r²SCAN predicts that tetragonal Ca₂Ni₃CuAs₄ (space group P4̄m2) has a Ni 3d orbital occupancy per atom of 8.9, an occupied Ni 3d band centre relative to E_F of -2.05 eV, a Cu 3d orbital occupancy per atom of 9.7, an occupied Cu 3d band centre relative to E_F of -3.29 eV, an As 4s orbital occupancy per atom of 1.7 and an occupied As 4s band centre relative to E_F of -11.60 eV. r²SCAN predicts that tetragonal Ba₂Pt₄CuIn₃ (space group P4̄m2) has a Ba 5p orbital occupancy per atom of 5.9, an occupied Ba 5p band centre relative to E_F of -13.48 eV, a Pt 5d orbital occupancy per atom of 9.2, an occupied Pt 5d band centre relative to E_F of -2.93 eV, a Cu 3d orbital occupancy per atom of 9.8 and an occupied Cu 3d band centre relative to E_F of -2.15 eV. r²SCAN gives rhombohedral Sr₂NiRuZn₆ (space group R3̄m) a Ni 3d orbital occupancy per atom of 9.1, an occupied Ni 3d band centre relative to E_F of -2.05 eV, a Ru 4d orbital occupancy per atom of 8.2, an occupied Ru 4d band centre relative to E_F of -1.93 eV, a Zn 3d orbital occupancy per atom of 10 and an occupied Zn 3d band centre relative to E_F of -7.30 eV. r²SCAN gives tetragonal V₄Ni₅ (space group I4/mmm) a V 3d orbital occupancy per atom of 4.0, an occupied V 3d band centre relative to E_F of -2.09 eV, a Ni 3d orbital occupancy per atom of 8.8 and an occupied Ni 3d band centre relative to E_F of -2.39 eV. r²SCAN gives orthorhombic SbO(PO₄) (space group P2₁2₁2₁) a Sb 5s orbital occupancy per atom of 0.7, a mean energy of the filled antimony 5s states measured from the valence band edge of -9.22 eV, a Sb 5p orbital occupancy per atom of 1.1, a mean energy of the filled antimony 5p states measured from the valence band edge of -5.90 eV, a P 3p orbital occupancy per atom of 1.1 and a mean energy of the filled phosphorus 3p states measured from the valence band edge of -5.49 eV. r²SCAN+rVV10 predicts that triclinic C₄H₁₂BKO₁₂Sr (space group P1) has a K 3p orbital occupancy per atom of 6.0, a mean energy of the filled potassium 3p states measured from the valence band edge of -11.29 eV, a H 1s orbital occupancy per atom of 0.4, a mean energy of the filled hydrogen 1s states measured from the valence band edge of -6.50 eV, a B 2p orbital occupancy per atom of 1.1 and a mean energy of the filled boron 2p states measured from the valence band edge of -5.74 eV. r²SCAN+rVV10 gives rhombohedral La₂GeI₂ (space group R3̄m) a La 5d orbital occupancy per atom of 1.9, a La 4f orbital occupancy per atom of 0.2, a mean energy of the filled lanthanum 4f states measured from the valence band edge of -1.03 eV, a Ge 4s orbital occupancy per atom of 1.4, a mean energy of the filled germanium 4s states measured from the valence band edge of -6.80 eV and a Ge 4p orbital occupancy per atom of 3.3. r²SCAN gives monoclinic FeCo₄Ni₈ (space group C2/m) a Fe 3d orbital occupancy per atom of 6.7, an occupied Fe 3d band centre relative to E_F of -3.32 eV, a Co 3d orbital occupancy per atom of 7.7, an occupied Co 3d band centre relative to E_F of -2.85 eV, a Ni 3d orbital occupancy per atom of 8.8 and an occupied Ni 3d band centre relative to E_F of -2.37 eV. r²SCAN+U gives Li3Fe2(AsO4)3 (space group P21/c) an O 2p orbital occupancy per atom of 5.1 and a mean energy of the filled oxygen 2p states measured from the valence band edge of -2.35 eV. r²SCAN predicts that Zr2Ti3Si4 (space group P21/c) has a Zr 4d orbital occupancy per atom of 3.2, an occupied Zr 4d band centre relative to E_F of -2.10 eV, a Ti 3d orbital occupancy per atom of 3.0, an occupied Ti 3d band centre relative to E_F of -1.56 eV, a Si 3p orbital occupancy per atom of 3.0 and an occupied Si 3p band centre relative to E_F of -3.04 eV. r²SCAN+rVV10 predicts that monoclinic GaHf₂Te₄ (space group C2/m) has a Te 5p orbital occupancy per atom of 4.3 and an occupied Te 5p band centre relative to E_F of -3.40 eV. r²SCAN predicts that cubic EuInF₆ (space group Fm3̄m) has a Eu 5d orbital occupancy per atom of 0.9, a mean energy of the filled europium 5d states measured from the valence band edge of -2.96 eV, a Eu 4f orbital occupancy per atom of 6.1, a mean energy of the filled europium 4f states measured from the valence band edge of -0.63 eV, an In 5s orbital occupancy per atom of 0.4 and a mean energy of the filled indium 5s states measured from the valence band edge of -5.39 eV.